First-principles data

| Crystal | Space group | Case | Theory | Remark | Result | lab value |
|---|---|---|---|---|---|---|
| Cs2CaCd2S4 | C2/m | (010) surface, 4.2 Å film | r²SCAN+D3(BJ) | - | electron affinity 2.19 eV | - |
| Sc₂S₂Se | Immm | - | r2SCAN | - | lattice constant a 3.763 Å; lattice constant b 5.113 Å; lattice constant c 11.86 Å | - |
| Cu₃Ge | P6₃/mmc | Li substitutional on Cu (Li_Cu), substitution level 1/18 | SevenNet-0 (machine-learned potential) | - | substitution energy -0.56 eV | - |
| AgBC₄N₄ | P4̄3m | - | HSE06 | - | lattice constant a 5.787 Å | a = 5.732 Å (cubic) |
| PdPt₂Ta | Pmmn | W substitutional on Ta (W_Ta), substitution level 1/8 | OFR2 | - | density of states within about 0.4 eV of the Fermi level 0.486 states/eV per atom | - |
| ZnSc₂Mg(110) slab | P4/mmm | slab thickness = 9.4 Å | PBEsol | - | density of states within about 0.2 eV of the Fermi level 1.341 states/eV per atom | - |
| TiO₂-II | - | Fe substitutional on Ti (Fe_Ti), substitution level 1/8 | PBEsol+U | - | net spin moment of the cell 4.001 μB; largest spin moment on one atom 3.804 μB | - |
| Co₃MoNb₃ | P6mm | - | SOGGA | doubtful | energy of mixing from Mo4Co3 and Nb4Co3 in the P6/mmm structure -38.12 meV/atom | - |
| NiCoFeMn(112̄0) slab | P3m1 | slab thickness = 4.9 Å | PBEsol | doubtful: the cells may differ in a second way, such as a distortion that only some of them made, so their differences needn't come from the stated change | surface energy 3.09 J/m² | - |
| Ga2Al4AsSb5 | P3m1 | neutral Al vacancy (site 2 of 4), 36-atom cell | r²SCANh | doubtful: a hybrid seldom loses a moment, so this one has probably kept a false state from its start | net spin moment of the cell 0.000 μB; largest spin moment on one atom 0.001 μB | - |
| AgFeRh4Ga2 | P4/mmm | - | PBEsol+DMFT | - | largest lasting moment of a d shell in the paramagnet 2.981 μB; largest instantaneous moment of a d shell 3.120 μB | - |
| Ag₂SrGeS₄ | I222 | - | r2SCAN | - | volume 22.6 Å³ per atom | - |
| Sn4TeSe3 | Pm-3m | - | SevenNet-l3i5 (machine-learned potential) | doubtful: the cell and its end members may not have kept one structure | energy of mixing from SnTe and SnSe in the Fm-3m structure 19.24 meV/atom | - |
| BiSb₂Te₃ | P3̄m1 | Se substitutional on Te (Se_Te) (next to 3 Sb), substitution level 1/24 | rVV10 | - | substitution energy -0.12 eV | - |
| Ir₃Ge(101) slab | I4/mcm | slab thickness = 8.8 Å | HSE06 | - | theoretical band gap 0.00 eV | - |
| IrPd3In4 | P4/mmm | neutral In vacancy (next to 6 In and 8 Pd), 32-atom cell, from the pure elements | HSE06 | doubtful: it includes the strain energy of another functional's geometry | defect formation energy 1.65 eV | - |